Simulation summary

1. beta-Si3N4 (P63/m), P on Si's site next to interstitial H, charge -2: r²SCAN q_Bader(N) for one atom 3.7 Å from the defect center -2.31 e, q_Bader(N) for one atom 4.0 Å from the defect center -2.31 e
2. AlN, N monovacancy adjacent to an interstitial H atom, charge +2, atom: N with 5 Al at 1.92 to 2.32 Å, 4.8 Å from the defect: r²SCAN (remark: the H fills the vacancy) net Bader charge on N in the ground state -2.43 e, Δq_Bader(N) relative to the pristine bulk -0.03 e
3. α-cristobalite SiO2(101) surface with 4.9 single silanol groups per nm², N atom (in C6H17N3Sn; bonded to 2 C and Sn; accepting an H bond from O; one of 3 alike) of the adsorbed product of the step O-Sn(NMe2)3* + H → O-Sn(NMe2)2(NMeCH2)* + H2 (earlier: Sn(NMe2)4 binds at O-H and loses NMe2 as HNMe2), adsorbed at an areal density of 0.61/nm²: r2SCAN on r2SCAN+rVV10 geometries (remark: the product may have lower forms; less sure, as electrons probably drifted into a level that the hole pulls down) QTAIM charge of N in the presence of the core hole, including the hole's charge -1.17 e, core-hole-induced increase in the adsorbate's Bader electron count (overestimates CT) 0.13